Simulation summary

Compound & Functional & Remark & Distance to the closest Cu atom at the transition state for the easiest surface hop [Å] & Vertical distance above the clean surface's outermost atom at the saddle of the minimum-barrier hop [Å] & Bader charge at the transition state of the lowest-barrier hop [e] & Absolute value of the Hirshfeld-projected spin moment on the adatom, easiest-hop TS [μB] \\
\hline
isolated Cu adatom on Cu(111) with in-surface Mo at a concentration of 1/4 ML & PBEsol & the added element's arrangement is assumed & 2.32 & 1.85 & -0.03 & 0.05 \\